Simulation summary

Compound & Space group & Functional & Remark & m$_{e}$* [m_0] \\
\hline
SnCa$_{3}$F$_{2}$ & Cmcm & WC & doubtful & 0.58 \\
IrAlF$_{6}$ & R$\bar{3}$ & DFT-LDA & - & 4.20 \\
Mg$_{4}$BeS$_{5}$ & I$\bar{4}$m2 & r2SCAN meta-GGA & - & 0.47 \\
Ba2AuAlO4 & P4/mmm & DFT-LDA & doubtful & 1.01 \\
MgPb$_{2}$SSe$_{2}$ & Imm2 & HSE06 hybrid DFT & - & 0.22 \\
CdV$_{2}$Cl$_{6}$ & C2/m & DFT (PBEsol) & not the ground state & 0.54 \\
CdCuAgGeS$_{4}$ & I$\bar{4}$ & r2SCAN meta-GGA & - & 0.14 \\
SrLiAs & P$\bar{6}$m2 & r2SCAN meta-GGA & - & 0.78 \\
NbOIBr & P1 & r2SCAN+D3(BJ)-ATM & - & 1.02 \\
InCu$_{2}$BSe$_{4}$ & I$\bar{4}$ & HSE06 hybrid DFT & - & 0.14 \\
Al$_{2}$CdZnI$_{8}$ & P1 & DFT-LDA & - & 0.49 \\
SrRaSeTe & R3m & SCAN+rVV10 & - & 0.39 \\
Na3Br2Cl & Cmcm & r2SCAN meta-GGA & - & 0.35 \\
HgCd$_{2}$Mg$_{3}$Te$_{6}$ & P3m1 & MVS & - & 0.22 \\
Zn$_{5}$PbS$_{4}$Te$_{2}$ & Cm & r2SCAN meta-GGA & - & 0.39 \\
LiYNiSi & F-43m & r2SCAN meta-GGA & - & 0.66 \\